First-principles data

| crystal | space group | system | functional | remark | result |
|---|---|---|---|---|---|
| β-trisilicon tetranitride | No. 176 | Hf atom occupying a Si lattice site neighboring a N monovacancy, 3-coordinate N site, mean N–Si bond length 1.74 Å, spin-only moments 0 μB (charge -1) and 1 μB (charge -2), charge -1 in a higher-lying local minimum | r2SCAN | such values missed their lab check | relaxation energy (charge -1, from the geometry of charge -2) 0.66 eV; Huang Rhys factor (charge -1, from the geometry of charge -2) 13; effective phonon energy (charge -1, along the -1/-2 configuration coordinate) 39 meV; relaxation energy (charge -2, from the geometry of charge -1) 0.65 eV; Huang Rhys factor (charge -2, from the geometry of charge -1) 13; effective phonon energy (charge -2, along the -1/-2 configuration coordinate) 39 meV |
| baddeleyite (zirconium(IV) oxide) | - | Mg atom occupying a Zr lattice site neighboring a N atom occupying an O lattice site, ground-state configuration in each charge state | HSE06 | not checked against measurements | transition level above valence band (+2/+1) 2.13 eV; pressure coefficient of the transition level's height above the valence band (+2/+1) -15 meV/GPa; pressure coefficient of the transition level's depth below the conduction band (+2/+1) 12 meV/GPa |
| zircon-type hafnium(IV) silicate | - | Al atom occupying a Si lattice site neighboring a B atom occupying a Si lattice site, charge -1, spin 1/2, about Cs symmetry, nucleus: Si with 4 O at 1.63 to 1.64 Å, 4.15 Å from the atom with the most spin | DD-PBE0 on HSE06 geometries | the isotropic part lacks core polarization | isotropic ²⁹Si hyperfine coupling a 0.74 MHz; axial ²⁹Si hyperfine coupling b (A∥ = a + 2b) -0.18 MHz |
| monoclinic (P21/c) HfO2 with La on 12.5% of the cation sites and compensating vacancies on 3.12% of the O sites | - | clamped to the polar phase's (001) plane at 0% biaxial strain, in its own lowest orientation, one quasi-random Hf28La4O62 cell | HSE06 on r2SCAN+rVV10 geometries | not checked against measurements | highest filled level relative to the polar Pca21 film's (aligned at the anions) -0.02 eV; lowest empty level relative to the polar Pca21 film's (aligned at the anions) -0.16 eV |
| monoclinic hafnium(IV) oxide | - | Ba atom occupying a Hf lattice site neighboring a N atom occupying an O lattice site, charge +2, spin 1/2, on the O site with 3 Hf at a mean 2.08 Å, about C1 symmetry, nucleus: O with 1 N at 1.36 Å, 2 Hf at 2.15 to 2.27 Å and 1 Ba at 2.54 Å, 1.36 Å from the atom with the most spin | HSE06 | - | net p spin on the atom (in its PAW sphere) 0.102 electrons |
| reaction Ta(NH2)Cp2* + H* → Ta(NH2)(Cp)* + CpH* on N-terminated ε-TaN(10-11) | - | - | RPBE//rev-vdW-DF2 | this method puts whole depositions too far uphill | reaction energy (each species adsorbed separately) -0.24 eV |
| T-phase (P42/nmc) Hf0.5Zr0.5O2 (101) film with 2 layers of metal ions and vacuum on both sides | - | orientation referred to a 3.6 Å × 3.6 Å × 5.2 Å cell, cation planes alternately Hf and Zr, 4 surface O per 45 Å² on each face replaced with 2 F apiece | r2SCAN+rVV10 | not checked against measurements; the film left that phase as it relaxed, and what it became depends on the search | spacing between cation layers 1 and 2 (counted from the face with the higher vacuum level) 3.713 Å |
| O/Cu(100) penetration TS | - | O adlayer at 5.1 atoms nm⁻², 3 per cell, its weakest-bound atom between the most stable site no deeper than 2.15 Å and the most stable site 2.15–4.3 Å deep, other adatoms left on the surface | rev-vdW-DF2 | - | height of O above the clean surface's top atoms -2.27 Å; distance from O to the nearest Cu 1.87 Å; distance from O to the nearest other O of the layer 3.94 Å; Bader charge of O -1.03 e |
| the transition state of the gas-phase abstraction Ni(tmeda)Cl2 + NH2 → Ni(CH3N(CH3)CH2CHN(CH3)CH3)Cl2 + NH3 | - | doublet path; tmeda: tetramethylethylenediamine | ωB97X-D3(BJ) | spin-contaminated | magnitude of the imaginary frequency 1057 cm-1; Ni-N distance (additional bond between the two reactants) 1.91 Å; Ni-N Mayer bond order (additional bond between the two reactants) 0.58; total Hirshfeld charge on the first reactant's atoms -0.09 e; net spin population on the first reactant's atoms 0.50 |
| rock-salt magnesium monoxide | - | B atom occupying a Mg lattice site, charge 0, C3v symmetry, local vibrational mode: the highest of 2 | RPBE at r2SCAN's lattice | its lab check passed, but had no case like this | harmonic wavenumber 720 cm-1 |
| GaMe3 adsorbed on α-quartz SiO2(0001) with 9.7 F per nm² | - | molecular adsorbate, areal density 0.70 nm⁻² | ωB97M-V//r2SCAN+rVV10 | not checked against measurements | adsorption energy (negative if bound) -0.36 eV |
| Cu substituting for Sc at the coincidence interface of Al3Sc(111) with N-terminated WC-type TaN(0001) | - | one solute atom per 0.87 nm², matched at 1:4 surface cells, rotated by 0°, TaN strained by -1.6% and -1.6% | PBEsol | the same calculation in r2SCAN missed its lab check; an idealized interface, with no sites tried inside the TaN; the conductor would break within itself first; the fracture surfaces are metastable | Rice-Wang change in the work of separation per solute atom (negative if embrittling) (solute on the TaN fracture surface) 0.80 eV |
| indium gallium oxide (amorphous, 2 In per 1 Ga) | - | In atom (bonded to 5 O; to 6 O without the defect; 2.45 Å from the defect) at an O vacancy holding one H (charge +1; as H on metal; the missing O was bonded to 2 In and 1 Ga; nearest metals In at 1.9 Å, Ga at 2.0 Å, In at 2.5 Å, In at 3.4 Å and In at 3.4 Å) | HSE06 on r2SCAN geometries | such values missed their lab check, which had only other elements; a learned potential made the glass | quadrupole coupling C_Q of ¹¹⁵In 309 MHz |
| reaction Cu(hfac)(cod)* → Cu(CF3C(O)CC(CF3)O)(cod)* + H* on Al-terminated θ-CuAl2(001) precovered with 3.8 CH3 per nm² | - | 1.83 nm² cell, cod: 1,5-cyclooctadiene, hfac: hexafluoroacetylacetonate | optB88-vdW//rev-vdW-DF2 | the same calculation in rev-vdW-DF2 missed its lab check on clean surfaces' barriers; the surface itself rearranges; the search may have missed a lower arrangement of the layer; the clean surface was searched harder than the layer; the clean surface's value is doubtful; it binds differently on the clean surface | energy of the transition state less that on the clean surface, both relative to the gas 0.21 eV |
| dissociation of adsorbed Si3H8 into SiH3SiH2SiH2* and H* on the Ru/Si-terminated (110) surface of CsCl-type RuSi at an O precoverage of 12.3 nm⁻² | - | slab area 0.97 × 10⁻¹⁴ cm² per cell | RPBE//rev-vdW-DF2 | the surface itself rearranges; the layer rearranges into a lower form than its reference; an adsorbed state may be short-lived; it may split as it lands; the layer has a lower arrangement that the search missed; counts from the reactant's rearranged layer; the search may have missed a lower arrangement of the layer; may include a further rebuilding of the surface; the reactant is unbound in this method, so this means little | activation barrier from the adsorbed reactant 0.95 eV |
| C2H6 adsorbate on Rh(100) | - | - | RPBE//rev-vdW-DF2 | the same calculation in rev-vdW-DF2 missed its lab check | adsorption energy (negative if bound) 0.21 eV; formation energy (against CH4(g) and H2(g)) 1.04 eV |
| an extra Na atom in amorphous Ta39Al14N47 | - | relaxed from the largest voids, mean over sites | r2SCAN | not checked against measurements; a learned potential made the glass | solution energy (against bulk Na) 0.93 eV |
| the gas-phase protolysis In(CH3)Cl2 + HCl → InCl3 + CH4 | - | - | PBE0-D3(BJ)//ωB97X-D3(BJ) | - | reaction enthalpy at 298 K -100.9 kJ/mol |
| splitting of SiF3CH3* into co-products CH3* and SiF3* on the (111) face of platinum | - | - | RPBE//rev-vdW-DF2 | - | energy of the transition state relative to the gas-phase reactant 1.89 eV |
| reaction HCN* → CN* + H* on Ir(111) precovered with 6.8 CN per nm² | - | slab area 1.03 × 10⁻¹⁴ cm² per cell | RPBE//rev-vdW-DF2 | not checked against measurements; the layer rearranges into a higher form than its reference, and a lower one may exist; the search may have missed a lower arrangement of the layer | reaction energy (each species adsorbed separately) 1.29 eV |
| a-Al2O3 (7.2 OH/nm²) | - | surface Al atom (bonded to 4 O, and to N of the adsorbate; 1.8 Å below the adsorbate-free surface's top heavy atom) beside intact adsorbed Zr(NMe2)4, θ = 0.45 nm⁻² | PBEsol ΔSCF on r2SCAN+rVV10 geometries | its lab check passed, but had no case like this; one small patch, and a learned potential made the glass; the surface is metastable, as it has a lower form; at best metastable, as a reacted form is lower | core-level Al 2p3/2 binding-energy shift (relative to the substrate's own line) 0.17 eV |
| MnCl2 (10-14) | - | top Mn atom (originally bonded to 5 Cl) carrying 2 SCH3 (the surface has 2 Cl fewer), periodic surface cell, 1.58 nm² in area | r2SCAN+rVV10 | - | Bader charge of the Mn atom 1.32 e; total Bader charge of the ligands -1.13 e; outward displacement of the Mn atom 0.20 Å; length of the Mn atom's shortest bond to the surface 2.45 Å; number of the Mn atom's remaining bonds to the surface 2 |
| indium zinc oxide (amorphous, 2 In per 1 Zn) | - | O atom (bonded to 2 In and 2 Zn; 2.71 Å from the defect) at an O vacancy holding two H (charge 0; as two H on metals; the missing O was bonded to 4 In; nearest metals In at 1.9 Å, In at 2.1 Å, In at 2.4 Å, In at 2.6 Å and In at 3.4 Å) | HSE06 on r2SCAN geometries | such values missed their lab check; a learned potential made the glass; the sign means little, as η is near 1 | quadrupole coupling C_Q of ¹⁷O 3.38 MHz |
| zinc-blende SiGe | F-43m | vacancy of Si next to interstitial O, an ordered alloy, net spin 1 μB at charge -1 and 0 μB at charge -2 | HISS | the same atoms are lower as another defect; such values missed their lab check | relaxation energy (charge -1, from the geometry of charge -2) 0.17 eV; Huang Rhys factor (charge -1, from the geometry of charge -2) 10; effective phonon energy (charge -1, along the -1/-2 configuration coordinate) 16 meV; relaxation energy (charge -2, from the geometry of charge -1) 0.16 eV; Huang Rhys factor (charge -2, from the geometry of charge -1) 10; effective phonon energy (charge -2, along the -1/-2 configuration coordinate) 16 meV |
| tungsten(IV) selenide | - | struck Se lattice atom, 2H polytype, coordinated by 3 W, 150-atom supercell, T = 0 K, r2SCAN+rVV10 lattice parameters, recoil direction about 3° from [000-1] and 128° from the direction to a bonded neighbor, impact parameter 0.2 Å with the W atom 4.9 Å ahead, single trajectory at a recoil energy of 46.9 eV | r2SCAN molecular dynamics | - | distance of the struck atom from its site (at 61.81 fs) 3.05 Å; distance of the struck atom from its site (at 91.16 fs) 2.40 Å; distance of the struck atom from its site (at 137.36 fs) 1.70 Å; distance of the struck atom from its site (at 205.96 fs) 0.59 Å; distance of the struck atom from its site (at 310.37 fs) 0.23 Å; distance of the struck atom from its site (at 465.27 fs) 0.54 Å |
| ordered AlSb0.75As0.25 | No. 215 | interstitial H atom, ordered phase of the alloy | DD-RSH-CAM | a lower state may be missing; spin-orbit coupling matters here, and is left out; this method missed its lab check | transition level above valence band (+1/-1) 0.63 eV; transition level below conduction band (+1/-1) 0.84 eV |
| reaction Co(cyclo[C(CHCH3)CHCHCHCH])* → Co* + cyclo[C(CHCH3)CHCHCHCH]* on Co/Si-terminated CoSi2(110) | - | - | r2SCAN+rVV10//rev-vdW-DF2 | the same calculation in rev-vdW-DF2 missed its lab check; the surface itself rearranges | activation barrier from the adsorbed reactant 0.72 eV |
| previously adsorbate-free (110) face of rutile-structure GeO2 loaded with 0.9 HBr per square nanometer | - | periodic surface cell, 1.07 nm² in area | HSE06//r2SCAN+rVV10 | sensitive to the slab's thickness | shift of the vacuum level from the unmodified surface (against the potential deep in the slab) -0.14 eV |
| initially bare Si(100), with buckled dimers (p(2×2)), after adsorbing 10.2 N per nm² | - | 1.18 nm² cell | r2SCAN+rVV10 | a rebuilt layer, which a real surface needn't reach | mean Bader charge before the modification (lifted surface Si bonded to 2 N of the added atoms) 0.32 e; mean Bader charge after the modification (lifted surface Si bonded to 2 N of the added atoms) 1.21 e; mean length of the intact back bonds to Si before the modification (lifted surface Si bonded to 2 N of the added atoms) 2.338 Å; mean length of the intact back bonds to Si after the modification (lifted surface Si bonded to 2 N of the added atoms) 2.478 Å |
| aqueous-phase attack of the H2F3⁻ ion that cleaves the Si–N bond of SiH(OH)2-NHSiH3 (a cluster representing silicon nitride) | - | microsolvated by 3 extra waters, 1 mol/L etchant, associative route | r2SCAN-D4/SMD//B3LYP-D4 | this method missed its lab check; in ωB97M-V/SMD it lies below a neighboring minimum, so is no barrier from that side | Gibbs energy of the second transition state relative to the separated reactants (Si-N breaks, 25 °C) -18.6 kJ/mol |
| ordered In0.25Al0.75As | No. 215 | interstitial Ti atom, ordered phase of the alloy | r2SCAN with HSE06 band edges | a lower state may be missing; a charge may not be stable; a further charge may be stable | highest stable charge 4 e |
| amorphous indium gallium zinc oxide with an atomic ratio of In:Ga:Zn = 3:2:1 | - | O atom (bonded to 3 In and 1 Zn; 3.35 Å from the defect) at interstitial H (charge -1; as H on metal; nearest metals Zn at 1.6 Å, In at 1.9 Å, In at 2.8 Å, Ga at 3.1 Å and In at 3.4 Å) | LAK on r2SCAN geometries | such values missed their lab check; a learned potential made the glass; usually not the lowest form at this charge; includes a lasting rearrangement of the glass; the sign means little, as η is near 1 | quadrupole coupling C_Q of ¹⁷O 3.61 MHz |